When an In atom (bonded to 6 O; to 7 O without the defect; 3.49 Å from the defect) at interstitial H (charge -1; as H on metal; nearest metals In at 1.9 Å, In at 2.0 Å, In at 2.7 Å, In at 2.9 Å and In at 3.5 Å) in amorphous In-Ga-Zn oxide (In:Ga:Zn = 4:1:1) is calculated with HSE06 on r2SCAN geometries (remark: such values missed their lab check, which had only other elements; a learned potential made the glass; usually not the lowest form at this charge), the C_Q (e²qQ/h) of ¹¹⁵In is -249 MHz.
When an In atom (bonded to 6 O at 2.11 to 2.24 Å) in a-In–Ga–Zn–O with cation ratio In:Ga:Zn = 3:2:1 (non-defective cell, melt-quench realization 8) is calculated with LAK on r2SCAN geometries (remark: such values missed their lab check, which had only other elements; a learned potential made the glass), the C_Q (e²qQ/h) of ¹¹⁵In is -96 MHz.
When an In atom (bonded to 5 O; 3.64 Å from the defect) at interstitial H (charge +1; as a hydroxyl; nearest metals Zn at 2.4 Å, In at 2.6 Å, Zn at 2.8 Å, In at 2.9 Å and In at 2.9 Å) in a-InZnO (In:Zn = 2:1) is calculated with HSE06 on r2SCAN geometries (remark: such values missed their lab check, which had only other elements; a learned potential made the glass), the C_Q (e²qQ/h) of ¹¹⁵In is 361 MHz.
We ran HSE06 on r2SCAN geometries on an In atom (bonded to 6 O; to 5 O without the defect; 3.38 Å from the defect) at interstitial H (charge +1; as a hydroxyl; nearest metals Ga at 2.4 Å, In at 2.6 Å, Ga at 3.1 Å, Ga at 3.2 Å and In at 3.2 Å) in amorphous In-Ga oxide (In:Ga = 1:2) (remark: such values missed their lab check, which had only other elements; a learned potential made the glass; includes a lasting rearrangement of the glass) and found that its C_Q (e²qQ/h) of ¹¹⁵In is -168 MHz.